Calculated properties

unsupported (010) nanosheet comprising 6 cationic layers of antipolar Pbca-ZrO₂, hkl in the 10.1 × 5.3 × 5.1 Å cell setting, 2 HF/51 Å² adsorbed on each face by r2SCAN+rVV10 (remark: not checked against measurements) → average metal–fluorine bond distance for surface F bonded to 2 cations 2.15 Å, average Bader charge of 2-fold coordinated surface F -0.77 e, average metal–oxygen bond distance for surface O bonded to 2 cations 1.99 Å, average Bader charge of 2-fold coordinated surface O -1.26 e, average metal–oxygen bond distance for surface O bonded to 3 cations 2.12 Å, average Bader charge of 3-fold coordinated surface O -1.33 e